Calculated properties

We ran DFT (PBEsol) on CdZnS2 (P3m1) and found that its lattice constant a is 3.937 Å and its lattice constant c is 19.59 Å. We ran DFT (PBE) on a (11-20) film of AuCd (about 8 Å thick, with Tl for the outermost Cd) and found that its work function is 4.02 eV. We ran DFT (PBE) on a neutral vacancy on the P sublattice (VP) (site 1 of 6) in InGa₅P₆ (indium gallium phosphide) (P3m1) (simulation box of 36 atoms) (remark: doubtful) and found that its net spin moment of the cell is 0.250 μB and its largest spin moment on one atom is 0.028 μB. We ran rVV10 on a neutral Te vacancy (site 2 of 4) in WMoTe4 (P21/m) (24-atom cell) and found that its density of states within about 0.4 eV of the Fermi level is 0.387 states/eV per atom. We ran RPBE on a neutral vacancy on the Nb sublattice (VNb) (next to 3 C and 3 N) in Nb₂WCN₂ (P3m1) (simulation box of 24 atoms) and found that its density of states within about 0.4 eV of the Fermi level is 0.220 states/eV per atom. We ran DFT (PBE) on neutral antisite W on the Ti sublattice (WTi) in intermetallic TiW₇ (P2/m) (Ti-rich case, periodic cell with 32 atoms) and found that its formation energy is 0.20 eV. We ran r2SCAN meta-GGA on Cs₂NbSbO₆ (Fm3̄m) (remark: doubtful: the cell and its end members may not have kept one structure) and found that its energy of mixing from CsSbO3 and CsNbO3 in the Pm-3m structure is -35.80 meV/atom. When BaSr₃Cu₂O₆ (barium strontium copper oxide) (C2) is calculated with DFT (PBE), the density of states within about 0.4 eV of the Fermi level is 0.134 states/eV per atom.